Formula, Symmetry, Case, Method, Remark, Calculated band gap [eV], measured
hexagonal Fe3As, #194, -, HSE03, -, 0.0, -
tetragonal Fe4TaHf5, #123, "(110) surface, 6.6 Å thin film", GGA-PBEsol, -, 0.0, -
MnFe2Ni, R-3m, "(11-20) surface, 3.6 Å film", HISS, -, 0.0, -
Ba4Mo2SO7, C2/m, -, HSE, "doubtful: a missing or small moment may come from starting with too little spin, or none", 0.0, -
tetragonal Al5IrFe4, #123, "(110) surface, 6.1 Å thin film", PBEsol+DMFT, -, 0.0, -
vacancy-ordered double perovskite Cs2HfBr6, Fm-3m, "(111) surface, 12.4 Å film", HSE, -, 4.6, -
perovskite TiLaO3, #62, -, HISS, -, 0.0, "band gap = 0.2 eV (orthorhombic perovskite, Mott gap)"
monoclinic InPt2Ca2, #15, -, HSE, -, 0.0, -
monoclinic Zn2Pt2Ti, #12, "(100) surface, 9.2 Å thin film", HSE, -, 0.0, -
orthorhombic Sn2Ti, #70, "(010) surface, 9.7 Å thin film", HSE, -, 0.0, -
rhombohedral Ga4NiCo2Ir, #166, "(11-20) surface, 8.2 Å thin film", r²SCAN, -, 0.0, -
chalcopyrite BeGeAs2, -, "(110) surface, 7.6 Å thin film", TASK, -, 0.8, -
monoclinic Mg2HgS2Se, #8, -, HSE, -, 1.6, -
tetragonal Ag4BaAs2, #136, -, HISS, -, 0.0, -
tetragonal Ni4YSb2, #136, "(100) surface, 3.7 Å thin film", optB86b-vdW, -, 0.0, -
triclinic TiCsSeS2, #2, "(100) surface, 21.5 Å thin film", AM05, -, 0.8, -
monoclinic YHOS, #11, "(010) surface, 7.7 Å thin film", HSE, -, 4.0, -
tetragonal Bi2CoTi4, #140, -, HSE, -, 0.0, -
rhombohedral WInTl2O3F3, #146, -, rSCAN, -, 3.0, -
tetragonal Al2NiRu2, #107, -, HSE12, -, 0.0, -
orthorhombic Na2KP, #59, "(100) surface, 14.7 Å thin film", HSE, -, 0.7, -
CuPdLa2O6, -, "(11-20) surface slab, thickness ≈ 8 Å", MGGAC, -, 0.0, -
rhombohedral Bi4AuPd2, #166, -, GGA-PBEsol, -, 0.0, -
orthorhombic Zn3SSeTe, #44, "(100) surface, 8.1 Å thin film", HSE06@PBE, -, 2.4, -